At the DFT-r2SCAN level, the $\mathrm{Va_{Se}}$–$\mathrm{P_{Se}}$ complex in 2H-WSe$_{2}$ (2H, expt. lattice, -1 charge state) (remark: such values missed their lab check, which had only other elements) shows an initial-state Se 3d binding-energy shift from the perfect crystal (one atom 3.8 Å from the defect's centre) of -0.50 eV, an initial-state W 4f binding-energy shift from the perfect crystal (one atom 3.8 Å from the defect's centre) of -0.58 eV, an initial-state Se 3d binding-energy shift from the perfect crystal (mean over 2 atoms 4.2 Å from the defect's centre) of -0.29 eV, an initial-state Se 3d binding-energy shift from the perfect crystal (mean over 2 atoms 4.3 Å from the defect's centre) of -0.36 eV, an initial-state Se 3d binding-energy shift from the perfect crystal (one atom 4.8 Å from the defect's centre) of -0.28 eV and an initial-state Se 3d binding-energy shift from the perfect crystal (one atom 4.9 Å from the defect's centre) of -0.36 eV.